## orthorhombic Mn2CuAl in Pmmm, orthorhombic, +0.75% shear, axes [010] and [100]
PBEsol results
remark: doubtful
σ_shear: 0.957 GPa

## δ-H4NBr
PBEsol results
heat of formation: -0.66 eV atom⁻¹
lab value: H4NBr (solid, Pm-3m): formation enthalpy = -64.61 kcal/mol, or -0.467 eV/atom (298 K)